GaF3(01-12) at its sixfold site, reaction Ga(hfac)2* + F* → Ga vacancy + GaF(hfac)2(g) at a top Ga atom (originally bonded to 6 F), 2.01 nm² cell by r²SCAN+rVV10 (remark: not checked against measurements; a state may be metastable) => desorption energy (E_des) of the etch product 4.65 eV
BHF + Cl channel of gas-phase BHFCl dissociation by PBE0-D3(BJ)//ωB97X-D3(BJ) (remark: not checked against measurements) => bond dissociation energy at 0 K 5.26 eV
ferroelectric o-phase (Pca21) ZrO2 (001) layer between two grounded W-terminated WN (0001) contacts, 8 cation monolayers, NiAs-structured WN epitaxially strained to the film, atomically sharp interfaces, single domain, P measured from cubic fluorite, layers counted from the interface P points away from by r²SCAN+rVV10 (remark: not checked against measurements; the electrode is strained by up to 6.8%) => electronic density of states D(EF) in cation layer 1 0.034 per eV per cation, electronic density of states D(EF) in cation layer 2 0.0022 per eV per cation, electronic density of states D(EF) in cation layer 3 9.9e-05 per eV per cation, electronic density of states D(EF) in cation layer 4 8e-06 per eV per cation, electronic density of states D(EF) in cation layer 5 4.4e-05 per eV per cation, electronic density of states D(EF) in cation layer 6 0.00034 per eV per cation
amorphous SiO2 surface with 4.1 OH groups per nm², band of the antisymmetric Si-O stretch of O bonded to two Si (one mode per cell) at the reacting site after the step O-SiHCl2* + H2O → O-SiHCl(OH)* + HCl (earlier: SiHCl3 binds at O-H and loses Cl as HCl), in-plane cell area of 1.5 nm² by DFT-PBEsol (remark: not checked against measurements; one small patch, and a learned potential made the glass; the product may have lower forms; rough, from few k-points) => per-cell infrared absorption intensity summed over x and y in the surface plane 270 km/mol